Calculated properties

DFT-HSE06 gives a substitutional P impurity at the S site (P(S)) in wurtzite cadmium monosulfide (remark: not checked against measurements) a transition level (3+/+) above E_v of 0.47 eV and a transition level (3+/+) below E_c of 1.76 eV.

DFT-HSE06 gives Re on Al's site in wurtzite AlN [P63mc] (remark: spin-orbit coupling matters here, and is left out; less sure for a partly filled d or f shell; the host's gap may be too narrow) an acceptor level (0/-) above E_v of 4.34 eV, an acceptor level (0/-) below E_c of 1.26 eV, a double acceptor level (-/2-) above E_v of 5.00 eV and a double acceptor level (-/2-) below E_c of 0.60 eV.